| formula | symmetry | system | method | result |
|---|---|---|---|---|
| orthorhombic La3Li4Ge4 | Immm | - | DFT-PBE | total magnetic moment per atom 0.00 Bohr magnetons per atom |
| triclinic WNa4O5 | P-1 | - | DFT-r2SCAN | total magnetic moment per atom 0.00 Bohr magnetons per atom |
| Cd knocked out of AlP at +0.2% strain | - | - | PBEsol with the dimer method | barrier to recombination 0.314 eV |
| cubic PdRaAs | P2_13 | - | DFT-r2SCAN | calculated band gap 0.00 eV |
| hexagonal CdCsBr3 | - | Br-site Se (SeBr) | the study of a defect (r2SCAN+rVV10, against HSE06's band edges) | E_f(defect) at EF = (EV + EC)/2 for the most favorable chemical potentials 1.05 eV; acceptor PL peak energy 1.55 eV; classical capture barrier height in the configuration coordinate diagram 0.70 eV |
| PbMg(CO3)2 | R32 | - | DFT-r2SCAN | cell volume per atom 11.7 A^3/atom |
| Nb3Rh2Pb2 | I4/mmm | - | r2SCAN+rVV10 | density 10.74 g cm⁻³; cohesive energy 5.54 eV/atom; N(EF) 0.831 per eV per atom |
| cubic Ga3Zr | Pm-3m | - | DFT-r2SCAN | total magnetic moment per atom 0.00 Bohr magnetons per atom |
| hexagonal BaLiSb | P6_3/mmc | - | r2SCAN+rVV10 | total magnetic moment per atom 0.00 Bohr magnetons per atom |
| silicon-doped BAs containing 25 mol% BP, with a dopant concentration of 10^17.44 cm⁻³, grown at 900 °C and anion share 0 | - | - | r2SCAN | base-10 logarithm of the hole concentration per cm³ 17.35; acceptor energy level 0.0530 eV; thermodynamic supersaturation -0.602 eV |
| NaNdTi2O6 | P21/m | - | DFT-r2SCAN | density 5.25 g cm⁻³ |
| tetragonal MgBaKF5 | P4/nmm | - | DFT-r2SCAN | total magnetic moment per atom 0.00 Bohr magnetons per atom |